DFT results

Compound & System & Method & Remark & Mean number of bonds to the surface [per molecule] & Bond length from the molecule's Si to the surface's O [Å] & Mean bond length from the molecule's O to the surface's Zr [Å] \\
\hline
hydroxylated monoclinic ZrO2(-111), with 4.5 bridging OH per nm² & ordered monolayer of the silanetriol C6H8O3Si (O-H* + R-Si(OH)3 → O-Si(OH)2R* + H2O, R = phenyl), 2.25 molecules per nm², 1 per cell & rev-vdW-DF2 & the silanes aren't cross-linked; protons moved, so the layer isn't quite the equation's product; includes a rearrangement of the surface & 3 & 1.66 & 2.54 \\